According to r²SCAN, the (100) surface of Ga5P2Sb3 [Imm2] (6.2 Å film) has a surface energy of 0.66 J/m2.
According to HISS+SOC, triclinic SnGe$_{6}$ [P$\bar{1}$, triclinic] has a calculated widest gap in the density of states around E$_{F}$ of 0.453 eV and a calculated energy gap between occupied and unoccupied states of 0.453 eV.
According to WC, tetragonal HfGeO$_{4}$ [P$\bar{4}$2$_{1}$m, tetragonal] has an electron effective mass of 0.42 m_0.
At the r2SCAN+D3(BJ)-ATM level, Zr substituting for V in wolframite-type InVO4 [P2/c] (1 in 4) shows a net spin magnetization integrated over the cell of 1 μB and a maximum local spin moment of 0.419 μB.
According to r²SCAN, Y-site Lu (6-fold site) in triclinic Y$_{3}$CuO$_{6}$ [P$\bar{1}$, triclinic] (1 in 9) has a substitution energy of 0.10 eV.
At the HSEsol level, a (100)-oriented surface of tetragonal TiTa$_{8}$ [I4/mmm, tetragonal] (4.9 Å film) (remark: doubtful: it includes the strain energy of another functional's geometry) shows a surface energy of 2.77 J/m2.
At the r2SCAN+rVV10 level, a (001)-oriented surface of tetragonal ZrVGe [I4/mmm, tetragonal] (14.4 Å film) shows a surface energy of 2.03 J/m2.
According to r2SCAN+D3(BJ), Ga4SeS3 [Cm] has a volume of 22.3 Å³ per atom.